First-principles data

crystal	symmetry	method	result
RhPdBaGe2	C2	PBEsol	average DOS within approximately ±0.4 eV of the Fermi level 0.609 states/eV per atom; ΔE relative to the I-4m2 configuration -11.45 meV/atom
AlPdZrLi	P-43m	LDA	average DOS within approximately ±0.4 eV of the Fermi level 0.311 states/eV per atom
Ru3Zr3Si2Ge	P-62c	HSE03	average DOS within approximately ±0.4 eV of the Fermi level 0.381 states/eV per atom
AgNiCo3Nb	Cc	HSE06	average DOS within approximately ±0.4 eV of the Fermi level 0.372 states/eV per atom; near-EF spin polarization -12.02 %; largest atomic spin magnetic moment 2.009 Bohr magnetons